manganese(II) metasilicate (R-3, No. 148); r²SCAN; magnetic moment 0.00 μB/atom
NbCo (Pm-3m), +1% uniaxial strain along [111]; LDA; magnetic moment 0.00 μB/atom
ScBi2FeO6 (R3), +0.5% biaxial strain in the (0001) plane; PBE+U; magnetic moment 0.50 μB/atom
Sr2RuNbO6 (I4/m, No. 87), uniaxial strain ∥ [110]: -2%; PBE; magnetic moment 0.10 μB/atom
PbRuO3 (Pm-3m); PBE; magnetic moment 0.36 μB/atom
IrRu3 (Cmmm, No. 65), at p = 4 GPa; vdW-DF-cx; magnetic moment 0.48 μB/atom
Co2PdNi3 (P3m1), -4.5% biaxial strain in the (0001) plane; WC; magnetic moment 0.91 μB/atom
TiCo2Bi (Fm-3m); PBEsol; magnetic moment 0.43 μB/atom